Calculated properties

Within r2SCAN + T-matrix and Boltzmann transport, tungsten substituting for carbon (W_C) in 4H-carborundum (polytype 4H, h site, charge q = +2, relaxed off-site into a configuration resembling W_i–V_C, free-carrier scattering omitted, defect density 1e20/cm³) (remark: this method missed its lab check on dopants that give free carriers; the defect's scattering is probably a little low) is found to have a lattice thermal conductivity perpendicular to the c axis at 300 K of 86.0 W/m-K and a phonon thermal conductivity parallel to the c-axis at T = 300 K of 81.9 W/m-K.
Within r2SCAN + T-matrix and Boltzmann transport, platinum substituting for gallium (Pt_Ga) in wurtzite gallium mononitride (charge state -1, 2 unpaired electrons, free-carrier scattering neglected, defect concentration 1 × 10²⁰ cm⁻³, directionally averaged) (remark: this method missed its lab check on dopants that give free carriers; leaves out scattering by the defect's spin or reorientation) is found to have a κ_L (300 K, defect mass perturbation only) of 110 W/m-K.